Within r²SCAN, Br interstitial migration in Ti2N (P4_2/mnm, no. 136) (highest saddle point for 3D diffusion, Br coordinated by 6 Ti and 3 N, host N displaced from lattice sites) is found to have a minimum Br-Ti distance of 2.29 Å, a minimum Br-N distance of 2.70 Å, a distance from Br to the nearest occupied ideal Ti lattice site of 1.73 Å and a Br displacement from the center of the nearest N vacancy of 2.2 Å.